Simulation summary

antifluorite Mg₂Si was studied in GGA-PBEsol, where its lattice constant a equals 6.326 Å, its ρ equals 2.013 g/cm³ and its mean nearest-neighbor separation equals 2.739 Å. In experiments on it, a = 6.34 Å (300 K) and the density is 1.94 g/cm³ (cubic, 298 K).